Al at the Σ9 symmetric tilt boundary with GB plane (221) and tilt axis [1-10] in bcc Mo, most stable site, one solute atom per 0.89 nm²; r²SCAN; nearest Mo neighbour distance from the Al solute 2.45 Å; Bader charge on the Al solute atom 1.23 e; atomic volume of the Al solute (Voronoi) 14.7 Å3